Simulation summary

| compound | space group | system | theory | largest principal value of the PBEsol BTE lattice thermal conductivity tensor at room temperature [W/m·K] | average lattice thermal conductivity of the isotopically pure crystal at room temperature (BTE, PBEsol) [W/m·K] | relative contribution of four-phonon processes to the scattering of heat-carrying modes at room temperature, from the Boltzmann transport equation with the PBEsol functional [%] | MFP above which phonons contribute half of κ_L at room temperature from the Boltzmann transport equation with PBEsol [nm] | κ_lat (a axis, 300 K, PBEsol BTE) [W/m·K] | PBEsol phonon thermal conductivity in the b direction at room temperature from Boltzmann transport theory [W/m·K] |
|---|---|---|---|---|---|---|---|---|---|
| magnesium zirconium oxide (MgZrO3) | R3c | temperature: 300 | DFT (PBEsol) | 10.27 | 9.83 | 3.8 | 48.0 | 9.42 | 9.42 |
| TaBa3As3O | Pnma | temperature: 300 | DFT (PBEsol) | 2.26 | 1.82 | 6.0 | 20.9 | 2.26 | 1.95 |
| silver zinc tin sulfide (Ag2ZnSnS4) | I-42m | temperature: 300 | DFT (PBEsol) | 1.88 | 1.72 | 35.1 | 9.2 | 1.88 | 1.88 |
| half-Heusler TiPtGe | F-43m | temperature: 300 | DFT (PBEsol) | 27.53 | 28.29 | 3.2 | 174.9 | 27.53 | 27.53 |